perovskite SrHfO₃ supercell of 8 formula units with 1 Hf replaced by Sc and another 1 by Nb, lowest in energy of the arrangements tried, relaxed to σij = 0, P1̄ space group; r2SCAN+rVV10 (remark: not checked against measurements); average distance from Sr to its bonded neighbors: 2.691 Å; minimum first-shell bond length R_min of Sr: 2.500 Å; Sr effective coordination number: 8.4; maximum atomic displacement of Sr relative to its ideal position: 0.18 Å; average distance from Hf to its bonded neighbors: 2.075 Å; minimum first-shell bond length R_min of Hf: 2.055 Å
perovskite SrTiO₃ supercell of 4 formula units with 1 Sr removed and 2 H added interstitially, lowest-energy configuration found, relaxed to zero stress, space group Cm; r2SCAN+rVV10 (remark: not checked against measurements); average distance from Sr to its bonded neighbors: 2.672 Å; minimum first-shell bond length R_min of Sr: 2.498 Å; Sr effective coordination number: 10.1; maximum atomic displacement of Sr relative to its ideal position: 0.19 Å; average distance from Ti to its bonded neighbors: 1.929 Å; minimum first-shell bond length R_min of Ti: 1.827 Å
Sr₃Zr₂O₇ member of the Ruddlesden-Popper homologous series, (001) film at 0% biaxial strain, space group Cmc21; r2SCAN+rVV10 (remark: not checked against measurements); average distance from Sr to its bonded neighbors: 2.618 Å; minimum first-shell bond length R_min of Sr: 2.432 Å; Sr effective coordination number: 6.6; maximum atomic displacement of Sr relative to its ideal position: 0.22 Å; average distance from Zr to its bonded neighbors: 2.096 Å; minimum first-shell bond length R_min of Zr: 2.084 Å
(001)-oriented SrTiO₃/SrZrO₃ perovskite superlattice, monoclinic Pc, 1:1 cation planes per period, zero-stress geometry; r2SCAN+rVV10 (remark: not checked against measurements); average distance from Sr to its bonded neighbors: 2.722 Å; minimum first-shell bond length R_min of Sr: 2.512 Å; Sr effective coordination number: 9.7; maximum atomic displacement of Sr relative to its ideal position: 0.16 Å; average distance from Ti to its bonded neighbors: 1.945 Å; minimum first-shell bond length R_min of Ti: 1.876 Å
Sr₃Ti₂O₇:La,Al (RP structure, 2 La_Sr and 2 Al_Ti per 2 f.u.), lowest arrangement found, stress-free, space group Cmcm; r2SCAN+rVV10 (remark: not checked against measurements); average distance from Sr to its bonded neighbors: 2.656 Å; minimum first-shell bond length R_min of Sr: 2.463 Å; Sr effective coordination number: 8.8; maximum atomic displacement of Sr relative to its ideal position: 0.05 Å; average distance from La to its bonded neighbors: 2.679 Å; minimum first-shell bond length R_min of La: 2.664 Å
Zr-doped SrTiO₃ perovskite (2 Zr replacing Ti per 8 f.u.), one quasi-random cell, stress-free, space group Cc; r2SCAN+rVV10 (remark: not checked against measurements); average distance from Sr to its bonded neighbors: 2.717 Å; minimum first-shell bond length R_min of Sr: 2.464 Å; Sr effective coordination number: 10.2; maximum atomic displacement of Sr relative to its ideal position: 0.18 Å; average distance from Zr to its bonded neighbors: 2.065 Å; minimum first-shell bond length R_min of Zr: 2.026 Å
perovskite SrTiO₃ supercell of 8 formula units with 1 Ti replaced by Y and another 1 by Ta, stress-free P1 structure, lowest-energy arrangement identified; r2SCAN+rVV10 (remark: not checked against measurements); average distance from Sr to its bonded neighbors: 2.703 Å; minimum first-shell bond length R_min of Sr: 2.473 Å; Sr effective coordination number: 9.8; maximum atomic displacement of Sr relative to its ideal position: 0.23 Å; average distance from Ti to its bonded neighbors: 1.941 Å; minimum first-shell bond length R_min of Ti: 1.815 Å
Ruddlesden-Popper Sr3Ti2O7, (001) film clamped to the lattice of LaNiO3, space group Ccce; r2SCAN+rVV10 (remark: not checked against measurements); average distance from Sr to its bonded neighbors: 2.664 Å; minimum first-shell bond length R_min of Sr: 2.497 Å; Sr effective coordination number: 9.6; maximum atomic displacement of Sr relative to its ideal position: 0.05 Å; average distance from Ti to its bonded neighbors: 1.932 Å; minimum first-shell bond length R_min of Ti: 1.908 Å
defective SrTiO₃ in the perovskite structure with 1 O vacancy and 2 Ti-site Ga per 4 f.u., lowest arrangement found, stress-free, space group Amm2; r2SCAN+rVV10 (remark: not checked against measurements); average distance from Sr to its bonded neighbors: 2.684 Å; minimum first-shell bond length R_min of Sr: 2.530 Å; Sr effective coordination number: 9.5; maximum atomic displacement of Sr relative to its ideal position: 0.16 Å; average distance from Ga to its bonded neighbors: 1.937 Å; minimum first-shell bond length R_min of Ga: 1.836 Å
Ca-doped SrTiO₃ perovskite (4 Ca replacing Sr per 8 f.u.), one quasi-random cell, (001) film at -2% biaxial strain, space group P42mc; r2SCAN+rVV10 (remark: not checked against measurements; for one orientation of the dopants); average distance from Sr to its bonded neighbors: 2.656 Å; minimum first-shell bond length R_min of Sr: 2.466 Å; Sr effective coordination number: 10.0; maximum atomic displacement of Sr relative to its ideal position: 0.20 Å; average distance from Ca to its bonded neighbors: 2.524 Å; minimum first-shell bond length R_min of Ca: 2.347 Å
Zr-doped SrTiO₃ perovskite (5 Zr replacing Ti per 8 f.u.), one SQS realization, zero-stress geometry, s.g. P1; r2SCAN+rVV10 (remark: not checked against measurements); average distance from Sr to its bonded neighbors: 2.710 Å; minimum first-shell bond length R_min of Sr: 2.471 Å; Sr effective coordination number: 9.1; maximum atomic displacement of Sr relative to its ideal position: 0.19 Å; average distance from Ti to its bonded neighbors: 1.952 Å; minimum first-shell bond length R_min of Ti: 1.858 Å
perovskite SrHfO₃ supercell of 8 formula units with 1 Hf replaced by Y and another 1 by Nb, lowest in energy of the arrangements tried, relaxed to σij = 0, P1̄ space group; r2SCAN+rVV10 (remark: not checked against measurements); average distance from Sr to its bonded neighbors: 2.674 Å; minimum first-shell bond length R_min of Sr: 2.435 Å; Sr effective coordination number: 7.9; maximum atomic displacement of Sr relative to its ideal position: 0.20 Å; average distance from Hf to its bonded neighbors: 2.081 Å; minimum first-shell bond length R_min of Hf: 2.031 Å
perovskite modification of SrHfO₃, orthorhombic Pnma crystal, free of mechanical stress; r2SCAN+rVV10 (remark: not checked against measurements); average distance from Sr to its bonded neighbors: 2.687 Å; minimum first-shell bond length R_min of Sr: 2.518 Å; Sr effective coordination number: 8.2; maximum atomic displacement of Sr relative to its ideal position: 0.16 Å; average distance from Hf to its bonded neighbors: 2.078 Å; minimum first-shell bond length R_min of Hf: 2.077 Å
perovskite SrTiO3 with 1 Hf for Ti in 8 formula units, stress-free, space group R3; r2SCAN+rVV10 (remark: not checked against measurements); average distance from Sr to its bonded neighbors: 2.731 Å; minimum first-shell bond length R_min of Sr: 2.560 Å; Sr effective coordination number: 10.9; maximum atomic displacement of Sr relative to its ideal position: 0.11 Å; average distance from Ti to its bonded neighbors: 1.949 Å; minimum first-shell bond length R_min of Ti: 1.884 Å
Ruddlesden-Popper Sr₃Ti₂O₇ with 2 Ti replaced by Sn per 2 formula units, lowest in energy of the arrangements tried, relaxed to σij = 0, P21/m space group; r2SCAN+rVV10 (remark: not checked against measurements); average distance from Sr to its bonded neighbors: 2.698 Å; minimum first-shell bond length R_min of Sr: 2.410 Å; Sr effective coordination number: 9.1; maximum atomic displacement of Sr relative to its ideal position: 0.06 Å; average distance from Sn to its bonded neighbors: 2.042 Å; minimum first-shell bond length R_min of Sn: 2.034 Å
perovskite modification of SrZrO₃, pseudomorphic (001) layer, equibiaxial strain -1%, crystal symmetry P21/m; r2SCAN+rVV10 (remark: not checked against measurements); average distance from Sr to its bonded neighbors: 2.652 Å; minimum first-shell bond length R_min of Sr: 2.485 Å; Sr effective coordination number: 7.7; maximum atomic displacement of Sr relative to its ideal position: 0.19 Å; average distance from Zr to its bonded neighbors: 2.090 Å; minimum first-shell bond length R_min of Zr: 2.081 Å
defect-pyrochlore-type SrCeO₃, stress-free, space group Cm; r2SCAN+rVV10 (remark: not checked against measurements; the defect-pyrochlore cell is probably only metastable; the defect-pyrochlore cell is partly reconstructed; the defect-pyrochlore cell's phonons weren't tested); average distance from Sr to its bonded neighbors: 2.492 Å; Sr effective coordination number: 5.6; average distance from Ce to its bonded neighbors: 2.271 Å; Ce effective coordination number: 5.9
Zr-doped SrTiO₃ perovskite (6 Zr replacing Ti per 8 f.u.), one SQS realization, zero-stress geometry, s.g. P21; r2SCAN+rVV10 (remark: not checked against measurements); average distance from Sr to its bonded neighbors: 2.698 Å; minimum first-shell bond length R_min of Sr: 2.481 Å; Sr effective coordination number: 8.6; maximum atomic displacement of Sr relative to its ideal position: 0.19 Å; average distance from Zr to its bonded neighbors: 2.087 Å; minimum first-shell bond length R_min of Zr: 2.068 Å
Sr₄Ti₃O₁₀ member of the Ruddlesden-Popper homologous series, (001) film clamped to the lattice of SrMoO3, space group Aea2; r2SCAN+rVV10 (remark: not checked against measurements; its symmetry isn't settled); average distance from Sr to its bonded neighbors: 2.716 Å; minimum first-shell bond length R_min of Sr: 2.460 Å; Sr effective coordination number: 10.1; maximum atomic displacement of Sr relative to its ideal position: 0.10 Å; average distance from Ti to its bonded neighbors: 1.955 Å; minimum first-shell bond length R_min of Ti: 1.891 Å
perovskite-phase SrTiO₃ with La occupying 1 of the Sr sites and Al occupying 1 of the Ti sites in 4 formula units, stress-free P2 structure, lowest-energy arrangement identified; r2SCAN+rVV10 (remark: not checked against measurements); average distance from Sr to its bonded neighbors: 2.712 Å; minimum first-shell bond length R_min of Sr: 2.595 Å; Sr effective coordination number: 11.3; maximum atomic displacement of Sr relative to its ideal position: 0.08 Å; average distance from La to its bonded neighbors: 2.667 Å; minimum first-shell bond length R_min of La: 2.556 Å
defective SrTiO₃ in the perovskite structure with 1 O vacancy and 2 Ti-site Er per 4 f.u., lowest-energy configuration found, zero stress, space group Pm; r2SCAN+rVV10 (remark: not checked against measurements); average distance from Sr to its bonded neighbors: 2.616 Å; minimum first-shell bond length R_min of Sr: 2.417 Å; Sr effective coordination number: 6.5; maximum atomic displacement of Sr relative to its ideal position: 0.24 Å; average distance from Ti to its bonded neighbors: 1.904 Å; minimum first-shell bond length R_min of Ti: 1.882 Å
(111)-oriented SrTiO₃/SrZrO₃ perovskite superlattice, 3 + 1 cation planes per period, cell relaxed to zero stress, P1̄; r2SCAN+rVV10 (remark: not checked against measurements); average distance from Sr to its bonded neighbors: 2.738 Å; minimum first-shell bond length R_min of Sr: 2.545 Å; Sr effective coordination number: 10.7; maximum atomic displacement of Sr relative to its ideal position: 0.09 Å; average distance from Ti to its bonded neighbors: 1.960 Å; minimum first-shell bond length R_min of Ti: 1.933 Å
perovskite-phase SrHfO₃ with Y occupying 1 of the Hf sites and F occupying 1 of the O sites in 8 formula units, stress-free P1 structure, lowest-energy arrangement identified; r2SCAN+rVV10 (remark: not checked against measurements); average distance from Sr to its bonded neighbors: 2.667 Å; minimum first-shell bond length R_min of Sr: 2.454 Å; Sr effective coordination number: 7.7; maximum atomic displacement of Sr relative to its ideal position: 0.21 Å; average distance from Hf to its bonded neighbors: 2.081 Å; minimum first-shell bond length R_min of Hf: 1.947 Å
Ruddlesden-Popper Sr2TiO4 with 2 Al for Ti and 1 O vacancy in 4 formula units, lowest arrangement found, stress-free, space group Cmmm; r2SCAN+rVV10 (remark: not checked against measurements); average distance from Sr to its bonded neighbors: 2.631 Å; minimum first-shell bond length R_min of Sr: 2.436 Å; Sr effective coordination number: 8; maximum atomic displacement of Sr relative to its ideal position: 0.10 Å; average distance from Al to its bonded neighbors: 1.860 Å; minimum first-shell bond length R_min of Al: 1.759 Å